[r²SCAN] ScTi2O (scandium titanium oxide) (P4/nmm): shear modulus of elasticity = 50 GPa, Young's modulus = 133 GPa
[r²SCAN] Nb12SnSi5C6 (P-62m): shear modulus of elasticity = 107 GPa, Young's modulus = 273 GPa
[r²SCAN] URh6Sn (P4/mmm): shear modulus of elasticity = 94 GPa, Young's modulus = 249 GPa
[r²SCAN] TaTi2O2N (P3_121): shear modulus of elasticity = 160 GPa, Young's modulus = 396 GPa